## Cd2SSe(11-20) [P3m1], 10.5 Å slab
PBEsol results
electron affinity: 4.37 eV

## CdHgTe2 [P3m1], (11-20) surface, 6.9 Å film
HSEsol results
electron affinity: 3.79 eV

## In4Al3GaSe12 [R3], neutral Ga-on-In antisite (site 2 of 4), 40-atom cell, from the pure elements
r²SCAN+rVV10 results
remark: doubtful: it includes the strain energy of another functional's geometry
defect formation energy: 0.56 eV

## Nd2SbO2(101) [I4/mmm], 3.8 Å slab
PBE results
remark: doubtful
density of states within about 0.2 eV of the Fermi level: 0.776 states/eV per atom
spin polarisation near the Fermi level: 63.32 %